Within r²SCAN, CdS (cadmium sulphide) [P3m1, no. 156] (+3% biaxial strain in the (0001) plane, other dimensions held) is found to have a mean distance to the nearest neighbour of 2.588 Å, a shortest distance from S to its first shell of neighbours of 2.586 Å and a longest distance from S to its first shell of neighbours of 2.604 Å.
Within PBEsol, a 2D sheet of CuF2 (copper(II) fluoride) (on the lattice of AgF2) is found to have a mean distance to the nearest neighbour of 1.947 Å, a height between the outermost atoms of 1.639 Å and a mean distance from the Cu site to its 4 nearest neighbours of 1.947 Å.
Within r²SCAN, K3Cu3As2 (potassium copper arsenide) [R-3m, no. 166] (+3% biaxial strain in the (0001) plane, other dimensions held) is found to have a mean distance to the nearest neighbour of 2.788 Å, a shortest distance from K to its first shell of neighbours of 3.411 Å and a longest distance from K to its first shell of neighbours of 3.870 Å.
GeSb2Se4 [R-3m, no. 166] (+1.12% shear strain between [11-20] and [0001]) was studied in PBEsol, where its mean distance to the nearest neighbour equals 2.748 Å, its shortest distance from Sb to its first shell of neighbours equals 2.798 Å and its longest distance from Sb to its first shell of neighbours equals 2.812 Å.
ordered Mg0.5Zn0.5O [Pmc21, no. 26] (+4.5% shear strain between [001] and [100]) was studied in PBEsol, where its mean distance to the nearest neighbour equals 1.966 Å, its shortest distance from O to its first shell of neighbours equals 1.959 Å and its longest distance from O to its first shell of neighbours equals 1.988 Å.
Within PBE+D3(BJ), a 2D sheet of Hf4Se3S3Te2 (on the lattice of Pt4Se3S3Te2) is found to have a mean distance to the nearest neighbour of 2.630 Å, a height between the outermost atoms of 9.579 Å and a mean distance from the Hf site to its 6 nearest neighbours of 2.679 Å.
A 2D sheet of Hf3Se5Te (+0.8% uniaxial strain along a shortest lattice vector) was studied in PBE, where its mean distance to the nearest neighbour equals 2.706 Å, its height between the outermost atoms equals 3.400 Å, its shortest distance from Se to its first shell of neighbours equals 2.679 Å, its longest distance from Se to its first shell of neighbours equals 2.692 Å and its transverse strain in the plane equals -0.149 %.
ZrSi (zirconium monosilicide) [Cmmm, no. 65] (on the lattice of TiSi) was studied in PBE, where its mean distance to the nearest neighbour equals 2.632 Å and its mean distance from the Zr site to its 12 nearest neighbours equals 2.753 Å.
Within PBE, ordered Mg0.5Zn0.5Se [P3m1, no. 156] (+2.4% biaxial strain in the (0001) plane, other dimensions held) is found to have a mean distance to the nearest neighbour of 2.547 Å, a shortest distance from Zn to its first shell of neighbours of 2.509 Å and a longest distance from Zn to its first shell of neighbours of 2.573 Å.
Within PBEsol, HfO2 (hafnia) [Pa-3, no. 205] (remark: doubtful) is found to have a mean distance to the nearest neighbour of 2.093 Å, a lattice constant a of 5.126 Å and a mean distance from the Hf site to its 6 nearest neighbours of 2.093 Å.
Within PBEsol, ZnMgSi2O6 [R3, no. 146] (-3.6% uniaxial strain along [11-20], other dimensions held) is found to have a mean distance to the nearest neighbour of 1.790 Å, a shortest distance from Mg to its first shell of neighbours of 1.960 Å and a longest distance from Mg to its first shell of neighbours of 2.170 Å.
Within PBE, Rb2HfCl6 (rubidium hafnium chloride) [Fm-3m, no. 225] (on the lattice of Cs2HfCl6) is found to have a mean distance to the nearest neighbour of 2.762 Å and a mean distance from the Rb site to its 12 nearest neighbours of 3.798 Å.
ZrVSi2 [Pmc21] (on the lattice of ZrTiSi2) was studied in PBEsol, where its mean distance to the nearest neighbour equals 2.523 Å and its mean distance from the V site to its 7 nearest neighbours equals 2.687 Å.
A 2D sheet of MgSc2Se4 (magnesium scandium selenide) was studied in PBEsol, where its mean distance to the nearest neighbour equals 2.536 Å, its height between the outermost atoms equals 9.821 Å, its lattice constant a equals 4.089 Å and its mean distance from the Sc site to its 4 nearest neighbours equals 2.556 Å.
Sr2HfZrO6 [Pmm2] (on the lattice of Sr2HfTiO6) was studied in PBEsol, where its mean distance to the nearest neighbour equals 2.119 Å and its mean distance from the Zr site to its 6 nearest neighbours equals 2.015 Å.
Ti2N2O [Cmc21] (on the lattice of Ge2N2O) was studied in PBE (remark: doubtful), where its mean distance to the nearest neighbour equals 1.841 Å.
Within r²SCAN, ReO3-type aluminium fluoride (+2% biaxial strain in the (001) plane, other dimensions held) is found to have a mean distance to the nearest neighbour of 1.814 Å, a shortest distance from F to its first shell of neighbours of 1.796 Å and a longest distance from F to its first shell of neighbours of 1.832 Å.
A 2D sheet of ordered VS0.5Se1.5 was studied in PBEsol, where its mean distance to the nearest neighbour equals 2.398 Å, its height between the outermost atoms equals 3.248 Å, its lattice constant a equals 3.234 Å, its lattice constant b equals 5.600 Å and its mean distance from the V site to its 6 nearest neighbours equals 2.437 Å.
Within PBEsol, CoNiAl2 intermetallic [Pm, no. 6] (+1.6% biaxial strain in the (001) plane, other dimensions held) is found to have a mean distance to the nearest neighbour of 2.431 Å, a shortest distance from Co to its first shell of neighbours of 2.364 Å and a longest distance from Co to its first shell of neighbours of 3.063 Å.
HfV2H4 (hafnium vanadium hydride) [I41/a, no. 88] (+2% biaxial strain in the (100) plane, other dimensions held) was studied in PBE, where its mean distance to the nearest neighbour equals 1.854 Å, its shortest distance from Hf to its first shell of neighbours equals 2.062 Å and its longest distance from Hf to its first shell of neighbours equals 2.074 Å.
ordered SnS0.125Te0.875 [Pmmm, no. 47] (-3% biaxial strain in the (100) plane, other dimensions held) was studied in PBEsol, where its mean distance to the nearest neighbour equals 2.977 Å, its shortest distance from Sn to its first shell of neighbours equals 2.854 Å and its longest distance from Sn to its first shell of neighbours equals 3.183 Å.
Within rev-vdW-DF2, WMo2S4Se2 [P3m1] (+2.25% uniaxial strain along [1-100], other dimensions held) is found to have a mean distance to the nearest neighbour of 2.446 Å, a shortest distance from W to its first shell of neighbours of 2.421 Å and a longest distance from W to its first shell of neighbours of 2.554 Å.
SrHfO3 (strontium hafnate) [R3m, no. 160] was studied in PBEsol (remark: doubtful), where its mean distance to the nearest neighbour equals 2.185 Å.
Within PBEsol, HfSi4C5 [P3m1, no. 156] (on the lattice of TiSi4C5) is found to have a mean distance to the nearest neighbour of 1.884 Å and a mean distance from the Hf site to its 4 nearest neighbours of 2.072 Å.
Within PBE, BeCd2O3 [Imm2] (on the lattice of BeZn2O3) is found to have a mean distance to the nearest neighbour of 1.723 Å and a mean distance from the Cd site to its 4 nearest neighbours of 2.076 Å.
ordered Ga0.5Sc0.5N [P3m1, no. 156] (on the lattice of GaAlN2) was studied in PBEsol, where its mean distance to the nearest neighbour equals 1.901 Å and its mean distance from the Sc site to its 4 nearest neighbours equals 1.958 Å.
Within rev-vdW-DF2, WSSe [P3m1, no. 156] (on the lattice of GeSSe) is found to have a mean distance to the nearest neighbour of 2.507 Å and a mean distance from the W site to its 6 nearest neighbours of 2.530 Å.
Within PBE, HfCoGa5 intermetallic [P4/mmm, no. 123] (+1% biaxial strain in the (001) plane, other dimensions held) is found to have a mean distance to the nearest neighbour of 2.595 Å, a shortest distance from Co to its first shell of neighbours of 2.470 Å and a longest distance from Co to its first shell of neighbours of 2.470 Å.
ZrMoN2 [P4/mmm] (on the lattice of ZrHfN2) was studied in PBEsol, where its mean distance to the nearest neighbour equals 2.263 Å and its mean distance from the Mo site to its 6 nearest neighbours equals 2.263 Å.
Ga2Sc2As3N [I4/mmm, no. 139] (on the lattice of Sc2In2As3N) was studied in PBEsol, where its mean distance to the nearest neighbour equals 2.416 Å and its mean distance from the Ga site to its first shell of neighbours equals 2.003 Å.
YC6 (yttrium carbide) [Pm-3m, no. 221] was studied in r²SCAN, where its mean distance to the nearest neighbour equals 1.537 Å.
A sheet of VOBr was studied in PBEsol, where its mean distance to the nearest neighbour equals 2.131 Å, its height between the outermost atoms equals 5.242 Å, its lattice constant a equals 3.364 Å, its lattice constant b equals 3.836 Å and its mean distance from the V site to its 4 nearest neighbours equals 2.013 Å.